Simulation summary

compound & symmetry & system & theory & remark & result \\
\hline
(110) Al2CuNi surface & P4/mmm & 8.2 Å thick film & DFT-PBEsol & - & mean density of states in a window of roughly ±0.2 eV centred on EF 0.424 states/eV per atom \\
(11-20) Al4CuRu surface & R-3m & 8.1 Å thick film & vdW-DF2 & - & mean density of states in a window of roughly ±0.2 eV centred on EF 0.468 states/eV per atom \\
(010) Mo4WC5 surface & Amm2 & 21.7 Å thick film & DFT-PBEsol & - & mean density of states in a window of roughly ±0.2 eV centred on EF 0.313 states/eV per atom \\
LiFeAs & - & (100) film, about 8 Å thick, with Na for the outermost Li & DFT-PBE & - & mean density of states in a window of roughly ±0.2 eV centred on EF 0.529 states/eV per atom; spin polarisation near the Fermi level -24.57 %; maximum local spin moment 1.943 Bohr magnetons \\
Ag3Ni2 & - & film with its surfaces parallel to the (100) planes, with a thickness of about 8 Å & DFT-PBEsol & doubtful & mean density of states in a window of roughly ±0.2 eV centred on EF 0.901 states/eV per atom; spin polarisation near the Fermi level -29.69 % \\
(100) Mo2WNb2 surface & C2/m & 13.0 Å thick film & DFT-PBEsol & - & mean density of states in a window of roughly ±0.2 eV centred on EF 0.662 states/eV per atom \\
(0001) rhombohedral antimony surface & R-3m & 18.4 Å thick film & PBEsol+SOC & - & mean density of states in a window of roughly ±0.2 eV centred on EF 0.126 states/eV per atom \\
CaBe2Ge2 & P4/nmm & (100) surface, 6.1 Å film & PBE+D3(BJ) & doubtful: the k-mesh, or the interpolation on it, may be too coarse & mean density of states in a window of roughly ±0.2 eV centred on EF 0.467 states/eV per atom \\
(111) In3La surface & Pm-3m & 5.5 Å thick film & vdW-DF-C09 & - & mean density of states in a window of roughly ±0.2 eV centred on EF 0.551 states/eV per atom \\
(10-10) RuRe surface & R-3m & 6.3 Å thick film & vdW-DF-C09 & - & mean density of states in a window of roughly ±0.2 eV centred on EF 0.990 states/eV per atom \\
ruthenium dioxide (RuO2) & Pa-3 & (001) facet, 9.6 Å thick film & RPBE & - & mean density of states in a window of roughly ±0.2 eV centred on EF 0.465 states/eV per atom \\
WNbTe4 & Cm & 2D slab, 1 ML & rVV10 & - & mean density of states in a window of roughly ±0.2 eV centred on EF 0.672 states/eV per atom \\
Pt3Se4Te2 & P3m1 & - & DFT (LDA) & - & mean density of states in a window of roughly ±0.2 eV centred on EF 0.348 states/eV per atom \\
NbNi3 & Pmmn & (100) surface, 4.2 Å film & DFT (LDA) & - & mean density of states in a window of roughly ±0.2 eV centred on EF 0.927 states/eV per atom \\
Pt2Ga3 & P-3m1 & - & WC & - & mean density of states in a window of roughly ±0.2 eV centred on EF 0.225 states/eV per atom \\
(100) AlPdTiAs surface & Pmn21 & 9.0 Å thick film & DFT-PBE & - & mean density of states in a window of roughly ±0.2 eV centred on EF 0.765 states/eV per atom \\
1T-PtSSe & - & - & LDA (VWN) & doubtful & mean density of states in a window of roughly ±0.2 eV centred on EF 0.169 states/eV per atom \\
NiCoSi4 & R-3m & - & DFT-PBEsol & - & mean density of states in a window of roughly ±0.2 eV centred on EF 0.177 states/eV per atom \\
(10-11) hcp yttrium surface & - & 10.9 Å thick film & vdW-DF-C09 & - & mean density of states in a window of roughly ±0.2 eV centred on EF 2.052 states/eV per atom \\
(100) Ta2AsP surface & Imm2 & 8.4 Å thick film & DFT (LDA) & - & mean density of states in a window of roughly ±0.2 eV centred on EF 0.574 states/eV per atom \\
NiPtGeSi & P21/m & - & DFT-PBEsol & - & mean density of states in a window of roughly ±0.2 eV centred on EF 0.365 states/eV per atom \\
(110) CdAu2Ca surface & Fm-3m & 9.7 Å thick film & DFT-PBEsol & doubtful & mean density of states in a window of roughly ±0.2 eV centred on EF 0.489 states/eV per atom \\
(111) InPd3 surface & Pm-3m & 9.1 Å thick film & DFT (LDA) & - & mean density of states in a window of roughly ±0.2 eV centred on EF 0.788 states/eV per atom \\
C2GeSi5 & Cm & (010) surface, 14.2 Å film & DFT (LDA) & - & mean density of states in a window of roughly ±0.2 eV centred on EF 0.208 states/eV per atom \\
(10-10) β-diplatinum silicide surface & - & 11.2 Å thick film & DFT-PBEsol & - & mean density of states in a window of roughly ±0.2 eV centred on EF 0.268 states/eV per atom \\
Ni2La2I & P-6m2 & - & DFT (LDA) & - & mean density of states in a window of roughly ±0.2 eV centred on EF 0.891 states/eV per atom \\
(010) RuTiO4 surface & Cmmm & 6.7 Å thick film & DFT-PBE & - & mean density of states in a window of roughly ±0.2 eV centred on EF 0.505 states/eV per atom; spin polarisation near the Fermi level -32.97 %; maximum local spin moment 0.866 Bohr magnetons \\
palladium (Pd) & Fm-3m & (110) facet, 4.2 Å thick film & DFT-PBE & - & mean density of states in a window of roughly ±0.2 eV centred on EF 2.716 states/eV per atom \\
HfSeTe & P3m1 & 2D slab, 2 layers thick & LDA (VWN) & - & mean density of states in a window of roughly ±0.2 eV centred on EF 0.220 states/eV per atom \\
(100) Cu6Pt surface & C2/m & 4.3 Å thick film & DFT-r2SCAN & - & mean density of states in a window of roughly ±0.2 eV centred on EF 0.358 states/eV per atom \\
(001) fcc cobalt surface & - & 5.2 Å thick film & DFT-PBEsol & - & mean density of states in a window of roughly ±0.2 eV centred on EF 1.481 states/eV per atom; spin polarisation near the Fermi level -78.69 %; maximum local spin moment 1.915 Bohr magnetons \\
(001) C49 hafnium disilicide surface & - & 3.6 Å thick film & DFT-PBEsol & doubtful & mean density of states in a window of roughly ±0.2 eV centred on EF 0.618 states/eV per atom \\